- gaseous Yb(C12H26N5)(C5H5)2 (C12H26N5 has SMILES CC(C)N=C(N=C(N(C)C)N(C)C)[N-]C(C)C), from the crystal with space group P-1, 2 formula units per primitive cell: rev-vdW-DF2 dipole moment 6.31 D, mean Yb-N bond length 2.265 Å, mean Yb-C bond length 2.614 Å
- Si-N bond scission by aqueous H<sub>3</sub>PO<sub>4</sub> in SiF<sub>3</sub>-NHSiH<sub>3</sub> (a model cluster for Si3N4), no extra explicit waters, [etchant] = 1 mol/L, by an associative mechanism: LC-ωPBE-D3(BJ)/SMD//B3LYP-D4 (remark: this method missed its lab check; ωB97M-V's Si-N barriers are far below those from measured etch rates) Gibbs energy barrier at 25 °C (largest rise from the reactants or any minimum reached first) 41.5 kJ/mol, log10 of the Eyring rate per bond in s⁻¹ (25 °C, 1 mol/L of etchant) 5.5
- bare TiN (100) substrate, C atom (bonded to H, 2 C and Hf; one of 10 alike) of intact adsorbed HfCp2Cl2, adsorbed at a surface density of 0.86 × 10¹⁴ per cm²: PBEsol ΔSCF on r²SCAN+rVV10 geometries (remark: its lab check passed, but had no case like this; the hole is probably overscreened in this small cell; a charge-transfer final state, so the main line may lie higher) core-level C 1s binding energy (from the Fermi level, calibrated to one measured line) 285.42 eV
- diamond cubic silicon (No. 227), Zn–F defect pair (Zn<sub>Si</sub>–F<sub>i</sub>), global-minimum configuration found for each charge state: HSE (remark: it may have changed its form) transition level above the valence band top at -2% biaxial strain in the (001) plane in the most favourable orientation (0/-1) 0.360 eV
- amorphous indium gallium zinc oxide with an atomic ratio of In:Ga:Zn = 2:1:2, Ga atom (bonded to 4 O; 2.64 Å from the defect) at interstitial H (charge -1; as a hydroxyl; nearest metals Ga at 2.3 Å, Ga at 2.5 Å, Ga at 2.6 Å, Zn at 2.6 Å and In at 2.6 Å): r²SCAN (remark: not checked against measurements; a learned potential made the glass; metals trap two of the electrons, and in HSE06 such forms are almost never as stable as charge +1; includes a lasting rearrangement of the glass; without the cell's charged background, about 0.2 eV higher per unit of positive charge; with the core hole its sign may differ) initial-state Ga 1s binding-energy shift (relative to its element's mean in the defect-free film) 0.16 eV, initial-state Ga 1s binding-energy shift (relative to the same atom without the defect) 0.03 eV
- InGaZnO<sub>4</sub> (amorphous, surface OH: 6.9 nm⁻²), band of the O-H stretch of hydrogen-bonded OH bonded to Ga and In (the lower in wavenumber of 2 such; one mode per cell) at the reacting site after the step O-H* + MoO2Cl2 → O-MoO2Cl* + HCl, lateral cell size 1.2 nm²: GGA-PBEsol (remark: one small patch, and a learned potential made the glass; the product may have lower forms) mean length of the stretching bonds 1.008 Å
- a-Al<sub>2</sub>O<sub>3</sub> functionalized with OH at 7.2 groups/nm², surface Al atom (bonded to 4 O, and to N of the adsorbate; 1.7 Å below the adsorbate-free surface's top heavy atom) beside intact adsorbed SiH2(NEt2)2, adsorbed at a surface density of 0.45 × 10¹⁴ per cm²: r²SCAN on r²SCAN+rVV10 geometries (remark: one small patch, and a learned potential made the glass; the surface is metastable, as it has a lower form) Bader charge of Al (ground state) 2.51 e, Bader charge of Al (with the core hole, counting its charge) 2.89 e
- CH2OH adsorbed on Mo(110) precovered with 1.1 PhMe per nm², simulation cell of 1.75 nm² in the surface plane: rev-vdW-DF2 (remark: this method missed its lab check on clean surfaces; the clean surface's cell may differ in width) change in adsorption energy from the clean surface (positive if weaker) 0.24 eV
- amorphous indium gallium zinc oxide with an atomic ratio of In:Ga:Zn = 5:1:6, Zn atom (with a share of the trapped electrons; neighbours O at 2.08, 2.11 and 2.17 Å; nearest metal Zn at 2.60 Å; 1.56 Å from the defect) at an O vacancy (charge 0; the missing O was bonded to 4 Zn; nearest metals Zn at 1.6 Å, Zn at 1.6 Å, Zn at 1.7 Å, Zn at 2.1 Å and Ga at 3.5 Å): LAK on r²SCAN geometries (remark: such values missed their lab check; a learned potential made the glass) quadrupole coupling C_Q of ⁶⁷Zn 14.7 MHz, field-gradient asymmetry η 0.51
- alpha-tungsten, Mo–vacancy pair (Mo<sub>W</sub>–v<sub>W</sub>), most stable configuration on the diffusion path: GGA-PBEsol (remark: a rival form or path lies close; this method missed its lab check) isotropic principal value of the elastic dipole (positive if it expands the crystal) -11.7 eV
- dissociation of adsorbed CH<sub>3</sub>CCH into CH<sub>3</sub>CC* and H* on Al-terminated ZrAl<sub>3</sub>(110) (D0₂₃ structure): harmonic transition-state theory on rev-vdW-DF2 (remark: this method missed its lab check on barriers) log10 of the forward rate constant in s⁻¹ (200 °C) -3.7, log10 of the forward rate constant in s⁻¹ (300 °C) -0.7, log10 of the forward rate constant in s⁻¹ (400 °C) 1.4, log10 of the backward rate constant in s⁻¹ (300 °C, per site at unit coverages) 4.8, log10 of the reaction probability per collision from the gas (300 °C) 0.0
- Ir (Fm-3m), randomly placed Pd atoms on Ir sites, 12.0 per 100 lattice sites, atoms at rest, averaged over directions: PBEsol + Kubo-Greenwood (remark: spin-orbit coupling, which is left out, would probably raise it) residual resistivity 15.1 μΩ cm, residual resistivity per defect concentration 1.3 μΩ cm per % of sites
- indium gallium oxide (amorphous, 1 In per 5 Ga), Ga atom (bonded to 4 O at 1.85 to 1.91 Å), pristine, quenched model 5: HSE06 on r²SCAN geometries (remark: such values missed their lab check; a learned potential made the glass) quadrupole coupling C_Q of ⁷¹Ga 20.1 MHz
- cubic ordered Ga<sub>0.875</sub>Al<sub>0.125</sub>As (No. 216), substitutional Cl impurity at the As site (Cl<sub>As</sub>), site 16e of an ordered alloy, 4 Ga neighbours, ⟨d⟩ = 2.46 Å, most favourable growth regime, elemental-referenced chemical potentials of -2.26 eV (Cl) and -0.9 eV (As): r²SCAN with HSE06 band edges (remark: not checked against measurements) formation energy with Fermi level at valence band top (charge +2) 0.72 eV, formation energy with Fermi level at valence band top (charge 0) 2.90 eV, formation energy with Fermi level in mid gap 2.21 eV
- intermediate in the aqueous cleavage of the Mo-N bond of MoO2(OH)-NHMoO2OH (a cluster model of the oxidised surface of a nitride of Mo) by F⁻, 3 further explicit waters, etchant at 1 mol/L, a path on which the metal first binds the new group; at this point: with the bond whole and a new group other than water on the metal: ωB97M-V/SMD//B3LYP-D4 Mo-N Wiberg bond order (bond to the leaving group) 0.23, intrinsic atomic orbital charge on the central Mo 1.89 e, intrinsic atomic orbital charge on the leaving N -0.97 e, Mo-F Wiberg bond order (new bond) 0.51
- ordered Hf<sub>0.5</sub>Zr<sub>0.5</sub>O<sub>2</sub> (No. 7), substitutional Au impurity at the Hf site (Au<sub>Hf</sub>), spin-polarized, total moment 1 μB at charge state 0 and 0 μB at charge state -1: HSE06 + one-dimensional multiphonon theory (remark: the host also self-traps holes; near or past the s-wave limit, so it only shows fast capture; depends on where the coupling is taken; such values missed their lab check badly, and real capture can be far faster) direct multiphonon capture cross-section at 300 K (hole capture at charge -1) 8e-14 cm², direct multiphonon capture cross-section at 150 K (hole capture at charge -1) 1.2e-13 cm², direct multiphonon capture cross-section at 450 K (hole capture at charge -1) 6.7e-14 cm², direct multiphonon capture coefficient at 300 K (hole capture at charge -1) 5.9e-07 cm³/s, activation energy of the capture cross-section near 300 K (hole capture at charge -1) -0.01 eV
- zincblende gallium phosphide, Pt in an interstitial position (Pt<sub>i</sub>): G0W0@r²SCAN + r²SCAN relaxation energies (remark: a lower state may be missing; spin-orbit coupling matters here, and is left out; less sure for a partly filled d or f shell; a charge may not be stable; not converged with the cell's size; not checked against measurements) transition level above valence band (+2/+1) 0.13 eV
- the aqueous cleavage of the Si-H bond of SiH(SiH3)2-H (a cluster model of silicon) by HF2⁻, 1 further explicit water, etchant at 1 mol/L, associative path: r²SCAN-D4/SMD//B3LYP-D4 (remark: this method missed its lab check; the change with temperature is unreliable; rough, as its top isn't a saddle; with so few waters the barrier may be far off) log10 of the Eyring rate per bond in s⁻¹ (80 °C, 1 mol/L of etchant) 1.0
- β-Si3N4(0001) with 6.0 OH and 6.0 NH per nm², reaction O-H* + WF6 → O-WF5* + HF (first ligand exchange), 1.50 nm² cell: HSE06-D3(BJ)//r²SCAN+rVV10 (remark: r2SCAN+rVV10 missed its lab check on barriers; a lower path may exist; other bonds change too) activation barrier (from the adsorbed state) 1.16 eV, overall barrier (largest rise from any state to a later one, desorption included) 1.16 eV
- a-HfO<sub>2</sub>/a-InGa<sub>3</sub>Zn<sub>2</sub>O<sub>8</sub> stack, O atom (bonded to 2 Ga at 1.80 to 1.91 Å and 1 Zn at 1.95 Å; 2.7 Å from the defect's centre; 5.6 Å into the amorphous InGa3Zn2O8 from the other interface) at an O vacancy with added N (charge 0; spin moment 1 μB; 6.4 Å into the amorphous InGa3Zn2O8 from the interface) in a stack: r²SCAN ΔSCF on HSE06 geometries (remark: atoms' shifts narrowly missed their lab check; one small model of the interface; the mean of any spin-split line) core-level O 1s binding-energy shift (relative to the same atom without the defect) -0.04 eV
- hexagonal SiC (silicon carbide) (No. 186), F substituting for C at the Si-core vacancy-type Frank partial dislocation, 4H polytype, b = 1/4[0001], ξ along ⟨11-20⟩, faulted (0001) plane, lowest-energy core among those searched, 12.3 Å line length per defect: HSE06 on r²SCAN geometries (remark: not checked against measurements) transition level above the bulk valence band (0/-1, in the bulk) 3.02 eV
- bare Ni(111), Cl atom (in Cl4Mo; bonded to Mo, and to 2 Ni of the surface; one of 2 alike) of the adsorbed product of the step MoCl5 → MoCl4* + Cl*, coverage 1.20 per nm²: r²SCAN on r²SCAN+rVV10 geometries (remark: the product may have lower forms) Bader charge of Cl (ground state) -0.56 e, Bader charge of Cl (with the core hole, counting its charge) -0.04 e, adsorbate's gain of Bader electrons with the core hole (which overstates the charge transfer) 0.67
- amorphous indium gallium zinc oxide with an atomic ratio of In:Ga:Zn = 2:3:1, H atom (neighbours In at 1.96 Å (which has 5 O), In at 2.02 Å (4 O); nearest O at 2.55 and 2.64 Å) at interstitial H (charge -1; as H on metal; nearest metals In at 2.0 Å, In at 2.0 Å, Ga at 2.6 Å, Zn at 3.2 Å and In at 3.3 Å): LAK on r²SCAN geometries (remark: such values missed their lab check, which had only other elements; a learned potential made the glass; usually not the lowest form at this charge) quadrupole coupling C_Q of ²H 0.049 MHz, field-gradient asymmetry η 0.13
- amorphous indium gallium zinc oxide with an atomic ratio of In:Ga:Zn = 1:2:1, O atom (bonded to 3 Ga at 1.80 to 1.97 Å), pristine, quenched model 8: HSE06 on r²SCAN geometries (remark: such values missed their lab check; a learned potential made the glass) quadrupole coupling C_Q of ¹⁷O 5.91 MHz
- polar orthorhombic (Pca21) HfO2 with Al on 6.25% of the cation sites and Ta on 6.25% of the cation sites, clamped to the polar phase's (001) plane at 0% biaxial strain, in its own lowest orientation, one quasi-random Hf28Al2Ta2O64 cell: r²SCAN (remark: not checked against measurements) shortest edge of the pseudocubic cell 4.991 Å, middle edge of the pseudocubic cell 5.037 Å, longest edge of the pseudocubic cell 5.256 Å
- hexagonal GaN (gallium nitride) (No. 186), brittle cleavage on a (10-10) plane containing an interstitial copper layer, B4 structure, planar density of copper atoms 1.51/nm², equivalent to 1 in 4 primitive cells of the plane, zero net cell charge, atomic layers 1.84 Å apart at the cleavage plane, each half ending in Ga and N: r²SCAN (remark: on a k-mesh that may miss the band edges) computed band gap (at a rigid opening of 0.25 Å) 0.00 eV, computed band gap (at a rigid opening of 0.45 Å) 0.00 eV, computed band gap (at a rigid opening of 0.65 Å) 0.00 eV, computed band gap (at a rigid opening of 0.9 Å) 0.00 eV, computed band gap (at a rigid opening of 1.4 Å) 0.00 eV, computed band gap (at a rigid opening of 2.2 Å) 0.00 eV
- hydroxylated monoclinic ZrO2(-111), with 4.5 bridging OH per nm², F atom (bonded to C, and to Zr of the surface) of intact adsorbed hexafluorobutadiene, coverage 0.75 per nm²: HSE06 ΔSCF on r²SCAN+rVV10 geometries (remark: its lab check passed, but had no case like this) core-level F 1s binding energy (from the vacuum level of the adsorbate-free surface, calibrated to one measured line) 691.43 eV
- [TaO(C<sub>2</sub>H<sub>4</sub>NO<sub>2</sub>)(OH)<sub>3</sub>]⁻ dissolved in water, distorted octahedral, singlet, ligand bound by 1 O on N and 1 carbonyl O, protonated at amide N; ligand, in any protonation state: acetohydroxamate: B3LYP-D4/C-PCM with no outer waters highest harmonic wavenumber 3822 cm-1
- zircon-type hafnium silicate, Al–Si defect pair (Al<sub>Si</sub>–Si<sub>Hf</sub>), charge 0, spin 1/2, about C1 symmetry, nucleus: O with 1 Si at 1.78 Å and 1 Al at 1.87 Å, with the most spin: PBEsol on HSE06 geometries (remark: a lower, rearranged state exists) isotropic ¹⁷O hyperfine coupling a -57.3 MHz, axial ¹⁷O hyperfine coupling b (A∥ = a + 2b) -72.0 MHz, quadrupole coupling eQVzz/h of ¹⁷O 8.72 MHz, net spin on the atom (in its Voronoi cell) 0.461 electrons
- HfO<sub>2</sub>/SiO<sub>2</sub>/strained-Si<sub>0.75</sub>Ge<sub>0.25</sub>(001) stack (Si in-plane lattice parameter), O atom (bonded to 2 Si at 1.63 to 1.64 Å with an angle of 143°; 4.3 Å from the defect's centre; 0.6 Å into the amorphous SiO2 from the Si0.75Ge0.25/SiO2 interface at the channel's upper face) at a Si vacancy with added H (charge 0; spin moment 1 μB; 2.7 Å into the Si0.75Ge0.25 from the Si0.75Ge0.25/SiO2 interface at the channel's upper face) in a stack: HSE (remark: one small model of the interface; the alloy is an ordered stand-in) intrinsic-atomic-orbital (IAO) charge of O (ground state) -0.91 e
- GaN (P63mc) with Sn on 6.25% of the N sites (2.7×10²¹ cm⁻³), periodic array of neutral dopants, at the undoped r2SCAN lattice, no spin-orbit coupling: HSE06 on r²SCAN geometries (remark: not checked against measurements) shift of the valence band edge on doping (aligned at the host's cores) -0.147 eV, spectral weight kept by the valence band edge 64 %, share of the valence band edge on Sn 0.4 %, spin splitting of the valence band edge (minority minus majority) 0.010 eV, shift of the conduction band edge on doping (aligned at the host's cores) -0.111 eV, spectral weight kept by the conduction band edge 74 %
- perovskite BaZrO3 with 2 Bi for Ba and 1 Ba vacancy in 8 formula units, lowest arrangement found, stress-free, space group P4mm, pseudocubic axes a ≤ b ≤ c: GGA-PBEsol (remark: not checked against measurements; the cell is polar, so this may be a frozen ferroelectric's response; includes local shifts around the defects) ionic polarization from formal charges 27.1 μC/cm²